First-principles data

With r²SCAN, we obtain for the (110) facet of Pt2YGe [Pnma] (7.6 Å film) a vacuum work function of 4.23 eV. Calculations on the (110) surface of AgZn2Ga [P4/mmm] (7.2 Å film) with r2SCAN+D4+SOC yield a vacuum work function of 4.40 eV. Calculations on the (100) facet of ZnMgSrGe2 [I-4m2] (4.4 Å film) with r²SCAN yield a vacuum work function of 2.93 eV. With GGA-PBEsol, we obtain for the (10-10) facet of Al6FeSi2 [P-62m] (17.3 Å film) a vacuum work function of 3.97 eV. Calculations on a N_Se center (site 1 of 5) in a sheet of TiHf3S3Se5 (1 in 15) with r²SCAN (remark: doubtful) yield a vacuum work function of 6.27 eV. With GGA-PBEsol, we obtain for the (100) facet of IrTi2Si2 [P4/mbm] (12.2 Å film) a vacuum work function of 4.26 eV. Calculations on the (010) facet of Al2ZnPt3Zr3 [Amm2] (12.2 Å film) with HSEsol+SOC yield a vacuum work function of 4.04 eV. Calculations on the (110) facet of InAu3Sb2 [I4/mmm] (11.2 Å film) with r2SCAN+SOC yield a vacuum work function of 4.70 eV. With MS0, we obtain for the (10-10) facet of CuMgP [P6_3mc] (13.7 Å film) a vacuum work function of 4.53 eV. Calculations on the (11-20) surface of Zr4GeC2As [P-6m2] (5.0 Å film) with HSE yield a vacuum work function of 3.45 eV. Calculations on the (110) facet of Zr4NO [I4_1md] (8.0 Å film) with vdW-DF3-opt2 yield a vacuum work function of 3.68 eV. Calculations on the (11-20) facet of NbTa2VC4 [R3m] (6.2 Å film) with r²SCAN yield a vacuum work function of 4.10 eV.